Computed values

1. interstitial H near the interface of SiO2 on GaN(1-100), 3.3 Å into the amorphous SiO2 from interface 1, bonded to 1 O at charge +1, bonded to 1 Si at charge -1: HISS (remark: one site in one model; its depth differs with its charge; the same calculation in HSE06 missed its lab check) E(+1/-1) − EV, with EV of GaN 3.57 eV
2. twofold-coordinated N with a dangling bond (bonded to two Si) near Si3N4/GaN interfaces on polar GaN faces, Si3N4/GaN interface #1 (Ga-polar, (0001)), 2.7 Å on the amorphous Si3N4 side: TASK (remark: one site in one model; one charge is only metastable; the glass itself may hold the carrier; the carrier is trapped on other atoms nearby; the same calculation in HSE06 missed its lab check) E(+1/0) − EV, with EV of GaN 0.18 eV
3. H interstitial defect near the Al2SiO5–GaN(0001) interface, amorphous Al2SiO5 side of interface 2, 3.3 Å in, GaN N face (000-1), bonds to 1 O when q = +1, to 2 Al when q = -1: HISS (remark: one site in one model; one charge is only metastable; the same calculation in HSE06 missed its lab check) E(+1/0) − EV, with EV of GaN 5.63 eV